Computed values

Formula & Space group & Theory & Formation energy [eV/atom] \\
\hline
Cu6AsN & Fm-3m & BLYP & 0.4 \\